{"compound": "In3Ga2N2As3", "space_group": "Cm", "method": "EV93", "density of states N(E) averaged over approximately E_F ± 0.2 eV [states/eV per atom]": 0.050}
{"compound": "B1 P1", "space_group": "No. 194", "system": "+1.5% biaxial strain parallel to (0001)", "method": "HLE17", "hole conductivity effective mass (directional harmonic mean) [m0]": 0.564}
{"compound": "C26H10F4S4", "space_group": "No. 14", "system": "at 2 GPa", "method": "r2SCAN+rVV10", "remark": "doubtful: the k-points may have missed a band edge, or a crossing of bands", "hole conductivity effective mass (directional harmonic mean) [m0]": 4.110}
{"compound": "Cu1 Fe1 O4 Sr2", "space_group": "No. 12", "system": "at 1.5 GPa", "method": "r2SCAN", "mean atomic volume [Å^3/atom]": 14.7}
{"compound": "Hg1 Pb3 Te4", "space_group": "No. 123", "system": "at 8 GPa", "method": "LDA", "calculated energy gap [eV]": 0.00}
{"compound": "Br6 Li1 Os1", "space_group": "No. 166", "system": "at 1 GPa", "method": "PBEsol", "density of states N(E) averaged over approximately E_F ± 0.2 eV [states/eV per atom]": 0.960}
{"compound": "Ru2CoNiAl4", "space_group": "P4/mmm", "method": "LDA", "remark": "doubtful: it includes the strain energy of another functional's geometry", "E_form [eV atom⁻¹]": -0.65}
{"compound": "Fe3 O5 Sr2", "space_group": "No. 65", "system": "in the Sr2Cu3O5 lattice", "method": "r2SCAN", "mean nearest-neighbour distance [Å]": 2.069, "⟨d⟩ from the Fe site to its 4 NNs [Å]": 1.952}
{"compound": "ordered K2Na0.5Li0.5BP2", "space_group": "No. 8", "system": "at 3 GPa", "method": "HLE17", "remark": "doubtful", "electron band mass [m0]": 1.28}
{"compound": "Hg2 Rb1 Sc1 Te4", "space_group": "No. 23", "method": "PBEsol", "remark": "without LO-TO splitting", "top zone-centre optical mode [cm^-1]": 239}
{"compound": "Ge2 Pd2 Pt1 Si1 Ti3", "space_group": "No. 38", "system": "uniaxially strained by +3% along [001], zero transverse strain", "method": "r2SCAN", "calculated energy gap [eV]": 0.00}
{"compound": "Sn2 Te3", "space_group": "No. 1", "system": "+1% biaxial (001) strain at constant perpendicular cell length", "method": "HSE06", "calculated direct gap E_g,dir [eV]": 1.036, "energy difference ΔE with respect to the unstrained lattice [meV/atom]": 0.718, "average in-plane stress (tensile positive) [GPa]": 0.296}
{"compound": "Al1 Cd3 In2", "space_group": "No. 65", "system": "-2.4% biaxial strain parallel to (001)", "method": "PET-MAD-S 1.6 (machine-learned potential)", "energy difference ΔE with respect to the unstrained lattice [meV/atom]": 3.479, "average in-plane stress (tensile positive) [GPa]": -1.009}
{"compound": "Br9 C7 N1", "space_group": "No. 43", "method": "rVV10", "calculated direct gap E_g,dir [eV]": 2.574}
{"compound": "W2Ta3Ni", "space_group": "Cm", "method": "HSE06", "calculated energy gap [eV]": 0.00}
{"compound": "Al5 As1 Ga1 N5", "space_group": "No. 1", "system": "-1.2% biaxial strain parallel to (001)", "method": "DD-PBE0", "calculated direct gap E_g,dir [eV]": 2.337}